Calculated properties

Calculations on C26H22CuN4O10 in P-1 with HSE06 hybrid DFT yield a calculated band gap of 3.20 eV.
With r2SCAN+U+rVV10, we obtain for Fe₂HBr₆ in P1̄ a hole mass m_h at 4° off the b-axis of 19 m0.
Calculations on Ga₃Au₂Zr₂ in Cmcm with r2SCAN meta-GGA yield a density of states at the Fermi level of 0.37 per eV per atom.
Calculations on MgAg₆S₄ in P4₂/nmc with r2SCAN meta-GGA yield an electron effective mass of 0.27 m0.
Calculations on PuNiMgO₆ in C2/c with HSE06 hybrid DFT yield a maximum absolute local magnetic moment on Pu (atomic-sphere integration) of 1.30 μ_B, a maximum absolute local magnetic moment on Ni (atomic-sphere integration) of 0.87 μ_B and a maximum absolute local magnetic moment on O (atomic-sphere integration) of 0.19 μ_B.
With r2SCAN+rVV10, we obtain for PuLa₃Cs₄Te₈ in R3̄m a volume per atom of 42.4 Å³/atom.
Calculations on ZnRbSbCl₆ in P312 with r2SCAN+rVV10 yield a formation enthalpy of -1.45 eV atom⁻¹.
Calculations on Cs2MnSe3 in Cmcm with r2SCAN+rVV10 yield a per-atom electron population of the occupied Cs(5p) states of 6.0, a band center ε_5p − E_F of occupied Cs states of -8.54 eV, a per-atom electron population of the occupied Mn(3d) states of 5.4, a band center ε_3d − E_F of occupied Mn states of -3.01 eV, a per-atom electron population of the occupied Se(4p) states of 4.9 and a band center ε_4p − E_F of occupied Se states of -2.07 eV.